## amorphous ternary oxide containing indium and gallium in a mole ratio of 1 to 5, Ga atom (bonded to 4 O; 3.36 Å from the defect) at an O vacancy (charge +2; the missing O was bonded to 2 Ga; nearest metals Ga at 2.7 Å, Ga at 2.7 Å, Ga at 2.9 Å, Ga at 2.9 Å and Ga at 3.4 Å)
LAK on r²SCAN geometries results
remark: such values missed their lab check; a learned potential made the glass; includes a lasting rearrangement of the glass; the sign means little, as η is near 1
⁷¹Ga NMR quadrupolar coupling parameter C_Q: 16.7 MHz

## non-crystalline Ga₂O₃, Ga atom (bonded to 4 O at 1.82 to 1.87 Å) (the lower in coupling of 2 such), quenched structure 8, no defects
DFT-r2SCAN results
remark: such values missed their lab check; a learned potential made the glass
⁷¹Ga NMR quadrupolar coupling parameter C_Q: -16.0 MHz
EFG asymmetry parameter η: 0.20

## amorphous ternary oxide containing gallium and zinc in a mole ratio of 5 to 1, Ga atom (bonded to 4 O; 3.90 Å from the defect) at interstitial H (charge -1; as H on metal; nearest metals Ga at 1.7 Å, Ga at 1.8 Å, Ga at 2.8 Å, Ga at 3.0 Å and Ga at 3.6 Å)
LAK on r²SCAN geometries results
remark: such values missed their lab check; a learned potential made the glass; usually not the lowest form at this charge; includes a lasting rearrangement of the glass
⁷¹Ga NMR quadrupolar coupling parameter C_Q: 25.8 MHz